{"compound": "wurtzite AlN", "space_group": "P63mc", "system": "Be on Al's site next to a vacancy of Al, in the lowest form on its migration path", "method": "DFT (r2SCAN)", "remark": "the pair may not be bound; a rival form or path lies close; an unsure charge correction; not checked against measurements", "charge-state -4 relaxation volume, Fermi level pinned to the valence band edge [Å^3]": 4.2, "defect relaxation volume in charge state -4 at EF = E_CBM [Å^3]": -22.8}
{"compound": "reaction cod* + O* → cyclo[CCH2CH2CHCHCH2CH2CH]* + OH* on Rh(211)", "system": "cod: 1,5-cyclooctadiene", "method": "rev-vdW-DF2", "C-H bond length in the transition state (breaking bond) [Å]": 1.44, "H-O separation at the saddle point for the nascent bond [Å]": 1.25, "ν‡ (magnitude of the imaginary frequency, fixed slab) [1/cm]": 1649, "transition-state net Bader charge of the adsorbate [e]": -0.76, "change in forward activation energy on including zero-point energy [eV]": -0.21}
{"compound": "hydroxylated wurtzite ZnO(0001), with 5.6 bridging OH per nm²", "system": "MoO2Cl2 adsorbed, 1.08 nm² cell", "method": "transition-state theory on HSE06-D3(BJ)//r2SCAN+rVV10", "remark": "not checked against measurements; includes a rearrangement of the surface; the polar slab has an unscreened field", "molecular desorption activation energy from the local Arrhenius slope at 250 °C [eV]": 3.75, "log10 of the rate coefficient for molecular desorption in s⁻¹ at 150 °C": -26.5, "log10 of the rate coefficient for molecular desorption in s⁻¹ at 250 °C": -17.9, "log10 of the rate coefficient for molecular desorption in s⁻¹ at 350 °C": -12.1, "log10 of the rate coefficient for molecular desorption in s⁻¹ at 450 °C": -8.0}
{"compound": "the aqueous cleavage of the B-F bond of [B(OH)F2-F]⁻ by acid hydrolysis with H3O⁺", "system": "3 further explicit waters, etchant at 1 mol/L, dissociative path", "method": "ωB97M-V/SMD//B3LYP-D4", "remark": "this method missed its lab check; no saddle was found, so a constrained structure stands in for it", "relative free energy of TS2 at 25 °C (B-O bond formation, separated reactants taken as zero) [kJ/mol]": 72.7}
{"compound": "gas-phase dissociative electron attachment e⁻ + NiCpH → NiCp + H⁻", "method": "PBE0-D3(BJ)//ωB97X-D3(BJ)", "remark": "not checked against measurements", "thermochemical onset at 0 K [eV]": 2.22}
{"compound": "(0001) surface of β-Si3N4 with 6.0 OH and 6.0 NH groups per square nanometre", "system": "reaction Ru(tmm)(CO)3 → Ru(tmm)(CO)2* + CO (Ru(tmm)(CO)3 = tricarbonyl(trimethylenemethane)ruthenium), 1.50 nm² of surface per supercell", "method": "ωB97M-V//r2SCAN+rVV10", "remark": "not checked against measurements; the slab has a lower form", "reaction energy before product desorption, relative to the separated reactants [eV]": 0.37, "overall energy change of reaction from isolated reactants to isolated products [eV]": 0.61, "energy cost of desorbing the volatile by-product [eV]": 0.23}
{"compound": "P4Ru6Sc", "space_group": "P-6m2", "system": "cell and coordinates from the r²SCAN meta-GGA", "method": "r2SCAN with spin–orbit coupling + Boltzmann transport with a constant mean free path", "remark": "the same calculation in r2SCAN missed its lab check; so anisotropic that a polycrystal's value can lie far from the mean", "effective carrier density derived from the magnitude of the averaged Hall coefficient at 295 K [×10²² cm⁻³]": 17.4, "Hall mobility at 295 K divided by the mean free path in nm [cm² V⁻¹ s⁻¹]": 0.175}
{"compound": "Rh_3 cluster on the clean NiAl(110) surface", "system": "energetically preferred 3D or upright adsorption geometry", "method": "r2SCAN+rVV10", "smallest Rh-Rh separation within the cluster [Å]": 2.43, "closest contact with a surface Ni atom [Å]": 2.42, "net atomic charge summed over the cluster, Bader method [e]": -1.84, "net Hirshfeld spin moment of the cluster [Bohr magnetons]": 1.2, "metal–support adhesion energy of the whole cluster, with the free cluster held in its adsorbed shape (positive if bound) [eV]": 6.78}
{"compound": "amorphous indium gallium zinc oxide with an atomic ratio of In:Ga:Zn = 1:3:2", "system": "Zn atom (bonded to 4 O; to 5 O without the defect; 2.65 Å from the defect) at interstitial H (charge +1; as a hydroxyl; nearest metals Zn at 2.4 Å, Zn at 2.5 Å, Ga at 2.6 Å, Zn at 2.7 Å and In at 2.7 Å)", "method": "DFT (r2SCAN)", "remark": "such values missed their lab check; a learned potential made the glass; the sign means little, as η is near 1", "⁶⁷Zn quadrupole coupling constant (C_Q) [MHz]": 21.8, "asymmetry ηQ of the quadrupole coupling tensor": 0.92}
{"compound": "substrate-free HfO2 film with a thickness of 8 cation layers, cut parallel to the (011) plane of the polar Pca21 crystal", "system": "c as the polar axis, uptake of 1 H2O per surface plus transfer of 1 H⁺ from the positive to the negative surface, cell area 37 Å²", "method": "LDA on r2SCAN+rVV10 geometries", "remark": "not checked against measurements; sensitive to the arrangement of H", "E_vac(P+ face) − E_vac(P− face) [eV]": 0.22}
{"compound": "isolated neutral Ni–Cs atom pair", "system": "lowest electronic state found, positive when Cs carries the partial positive charge", "method": "scalar-relativistic r2SCAN", "dipole moment with the atoms 2.2 Å apart [D]": 6.17}
{"compound": "Hf5In4Rh2", "space_group": "Pbam", "system": "geometry optimized at the r²SCAN level, axis convention c < a < b", "method": "PBEsol + Boltzmann transport with a constant mean free path", "remark": "the same calculation in r2SCAN missed its lab check; the mean Hall coefficient's sign depends on the scattering that is assumed; may not be converged; so anisotropic that a polycrystal's value can lie far from the mean", "effective carrier density derived from the magnitude of the averaged Hall coefficient at 295 K [×10²² cm⁻³]": 0.582, "Hall mobility at 295 K divided by the mean free path in nm [cm² V⁻¹ s⁻¹]": 3.14}
{"compound": "gaseous Sn(SH)3⁺", "system": "cation of: tris(sulfanyl)tin", "method": "ωB97M-V//ωB97X-D3(BJ)", "GS spin multiplicity": 1}
{"compound": "β-ZrF4(100) with one added ZrF4 unit", "system": "reaction Zr* + 4 F* + 2 NH3(g) → ZrF4(NH3)2(g) at the added Zr atom (originally bonded to 6 F), periodic surface cell, 1.54 nm² in area", "method": "r2SCAN+rVV10", "remark": "not checked against measurements", "overall energy of reaction per atom etched [eV]": 0.12}
{"compound": "the gas-phase reaction SiMe3(NC4H8) + NH3 → SiMe3(NH2) + pyrrolidine", "system": "NC4H8: pyrrolidino", "method": "CCSD(T)//PBE0-D3(BJ)", "remark": "not checked against measurements", "enthalpy change of the reaction at 298 K [kJ/mol]": 9.0}
{"compound": "dissociation of gaseous Au(N2) into Au and N2", "method": "CCSD(T)//ωB97X-D3(BJ)", "remark": "not checked against measurements", "bond strength (BDE, 0 K) [eV]": 0.02}
{"compound": "Ta segregated to the Σ3 (111)[1-10] symmetric tilt GB in body-centred cubic Mo", "system": "number of solute atoms per unit GB area = 1.45 nm⁻²", "method": "DFT (PBEsol)", "remark": "the same calculation in r2SCAN missed its lab check; the solute's site lies off the boundary plane", "segregation energy at the most stable site, relative to the most stable site in bulk Mo (negative = bound) [eV]": 0.03}
{"compound": "a-In-Ga-O (cation ratio In:Ga = 1:5)", "system": "O vacancy (charge +1; the missing O was bonded to 3 Ga; nearest metals Ga at 1.5 Å, Ga at 2.4 Å, Ga at 2.7 Å, Ga at 2.8 Å and Ga at 3.1 Å)", "method": "hybrid DFT (HSE06)", "remark": "not checked against measurements; a learned potential made the glass; it may ionize in a larger cell", "energy of charge state q minus the mean energy of states q−1 and q+1 (q is never stable when positive) [eV]": 0.60}
{"compound": "low quartz (O2Si)", "system": "substitutional C impurity at the Si site, charge -1, spin 1/2, about C1 symmetry, nucleus: O with 1 C at 1.36 Å and 1 Si at 1.63 Å, 1.36 Å from the atom with the most spin, the higher in isotropic coupling's size of 2 such", "method": "r2SCAN on HSE06 geometries", "remark": "this charge is never the stable one", "¹⁷O quadrupole coupling constant [MHz]": -9.04, "Voronoi spin population of the atom [electrons]": 0.085}
{"compound": "F⁻-induced Ge–Si bond scission in the SiGe model cluster Ge(OH)2F-SiH3 in water", "system": "explicit solvation by 3 further H2O, 1 mol dm⁻³ etchant, by an associative mechanism", "method": "LC-ωPBE-D3(BJ)/SMD//B3LYP-D4", "remark": "this method missed its lab check; B3LYP-D4 and ωB97M-V disagree, so the saddle may be misplaced; ωB97M-V's barriers for Ge and SiGe are far above those from measured etch rates", "ΔG‡(25 °C, largest rise from reactants or any earlier minimum) [kJ/mol]": 173.5, "per-bond log10 TST rate (rate in s⁻¹) for 1 M etchant at T = 25 °C": -17.6}
{"compound": "(100) face of bare copper", "system": "ordered monolayer of the thiol C11H24OS (R-SH → RS* + ½ H2, R = 11-hydroxyundecyl)", "method": "r2SCAN+rVV10 on rev-vdW-DF2 geometries", "remark": "this kind of calculation missed its lab check; without the metal adatoms that real thiolates bind", "surface density that minimises the energy per adsorbed molecule (3.94, 4.51 and 5.26 compared) [molecules/nm²]": 3.94}
{"compound": "3C-SiC", "space_group": "F-43m", "system": "Sc on C's site, charge +1, Sc relaxed off the site, like an interstitial beside a vacancy, no free-carrier scattering, 1e20 defects/cm³", "method": "PBEsol (partly with r2SCAN force constants) + T-matrix and Boltzmann transport", "remark": "the same calculation in r2SCAN missed its lab check on dopants that give free carriers; the defect's scattering is probably a little low; from a small supercell, whose images affect the defect strongly", "avg. phonon-defect relaxation rate 1/τ_def (f = 2 THz) [ns⁻¹]": 0.69, "avg. phonon-defect relaxation rate 1/τ_def (f = 3 THz) [ns⁻¹]": 4.7, "avg. phonon-defect relaxation rate 1/τ_def (f = 4 THz) [ns⁻¹]": 24, "avg. phonon-defect relaxation rate 1/τ_def (f = 6 THz) [ns⁻¹]": 370, "avg. phonon-defect relaxation rate 1/τ_def (f = 8 THz) [ns⁻¹]": 220, "avg. phonon-defect relaxation rate 1/τ_def (f = 12 THz) [ns⁻¹]": 220}
{"compound": "the gas-phase silylation BCl3 + Si2Cl6 → BCl2SiCl3 + SiCl4", "method": "r2SCAN-D4//ωB97X-D3(BJ)", "remark": "not checked against measurements", "ΔH of reaction at 298 K [kJ/mol]": 0.1}
{"compound": "NiSi(010) surface step SiCl4(ad) → SiCl3(ad) + Cl(ad) (Ni/Si-terminated, cell edges b < a < c)", "method": "rev-vdW-DF2", "remark": "this method missed its lab check", "barrier height from the adsorbed reactant to the transition state [eV]": 0.47, "transition-state energy relative to the gas-phase reactant [eV]": 0.08}